Simulation summary

compound; space group; case; functional; remark; only stable charge [e]
wurtzite indium(III) nitride; P63mc; interstitial Ar; r2SCAN with HSE06 band edges; "a lower state may be missing; this method missed its lab check"; 0.00
rhombohedral bismuth(III) telluride; R-3m; O at the Te position, Wyckoff position 6c, coordinated by 3 Bi and 2 Te at 3.36 Å on average; DD-RSH-CAM; this method missed its lab check; 0.00